Calculated properties

With HSE12, we obtain for ZrCu2Ni2Ga in No. 44 a calculated bandgap of 0.00 eV.